Computed values

| Crystal | Space group | Theory | ΔEf [eV per atom] |
|---|---|---|---|
| C4H12N12Na2O6 | C2/m | r2SCAN+rVV10 | -0.5 |
| CaMn2Sb2 | P-3m1 | r2SCAN+rVV10 | -0.6 |
| La2Sc4Si3O2 | I4/mmm | r2SCAN meta-GGA | -1.7 |
| K2CdPo2 | Ibam | r2SCAN+rVV10 | -0.9 |
| Sr4Mn2O7 | P2_1/c | r2SCAN+U | -2.8 |
| CdCr2Se3S | Imm2 | r2SCAN meta-GGA | -0.9 |
| ZrRuAl5 | P4/mmm | r2SCAN meta-GGA | -0.6 |
| AlTi3S6 | C2/c | r2SCAN meta-GGA | -1.5 |
| Ba5In | C2/m | r2SCAN meta-GGA | -0.2 |
| Ca3NiZn2 | Pnma | r2SCAN meta-GGA | -0.2 |
| C6H6IKO4S | P2_1/c | r2SCAN+rVV10 | -0.6 |
| Ba2AgGa | P2_1/m | r2SCAN meta-GGA | -0.3 |